First-principles data

Q: What does DFT (PBEsol) give for KNaPbPN (Pmm2, no. 25) (remark: doubtful: it includes the strain energy of another functional's geometry)?
A: The energy of mixing from KNaPbN2 and KNaPbP2 in the P-4m2 structure is 40.94 meV/atom.